According to r2SCAN+U, an orthorhombic Gd<sub>2</sub>TiO<sub>5</sub>(010) slab (on: anion) has an adsorption energy of H on an anion of 0.63 eV. At the HSE06, with the vacuum from r2SCAN+rVV10 level, a CuScTeS(11-20) slab [P3m1, trigonal] shows an ionisation energy by HSE06 at the most stable face of 4.69 eV and an electron affinity by HSE06 of 3.53 eV.